When the titanium niobium nitride Ti4NbN5 (C2/m, monoclinic) is calculated with PET-OMAD-S (machine-learned potential), the bulk modulus is 271 GPa.
When tetragonal MoGe2 is calculated with r2SCAN+rVV10, the D(E) averaged from about 0.2 eV below to about 0.2 eV above EF is 0.155 states/eV per atom and the avg. Fermi velocity vF is 4.173 10⁵ m/s.
When SnSSe (C2/m, monoclinic) (uniaxial strain ε = -2% along [010]) is calculated with GW (G0W0@PBEsol), the calculated minimum direct band gap is 1.598 eV.
We ran r²SCAN on the copper indium oxide CuIn5O8 (F-43m, cubic) (+1.5% strain along the [001] axis, no transverse cell relaxation) and found that its average nearest-neighbor distance is 2.138 Å, its shortest Cu–neighbor distance in the first coordination shell is 2.118 Å and its longest center-to-vertex distance in the Cu coordination polyhedron is 2.118 Å.
When TiCoAgAl intermetallic (P4mm, tetragonal) is calculated with GGA-PBE, the lowest zone-centre optic mode frequency (negative when imaginary) is 98.56 cm-1.
We ran WC on ScBiFe2O6 (R3) (spins ferromagnetic) and found that its magnetic moment per atom is 0.60 μB per atom.
When BaPbSn2O6 (P4/mmm) (+1.6% uniaxial strain along [110], other dimensions held) is calculated with MACE-MPA-0 (machine-learned potential), the strain energy is 2.683 meV atom⁻¹ and the axial stress under uniaxial loading (tensile positive) is 3.678 GPa.
We ran r²SCAN on Pt6GeSi2 (P-6, hexagonal) (uniaxial strain ε = +1% along [0001]) and found that its volume is 14.9 Å3/atom.